* ZnO (P63mc) with Tl on 6.25% of the Zn sites (2.6×10²¹ cm⁻³), periodic array of neutral dopants, at the undoped r2SCAN lattice, no spin-orbit coupling: r2SCAN meta-GGA (remark: not checked against measurements) mean energy of the Tl s level in the conduction band (above the valence band edge) 1.85 eV, bottom of the Tl s level in the conduction band (above the valence band edge) 1.36 eV, top of the Tl s level in the conduction band (above the valence band edge) 2.12 eV, filling of the Tl s level in the conduction band 37 %, share on Tl of the Tl s level in the conduction band 32 %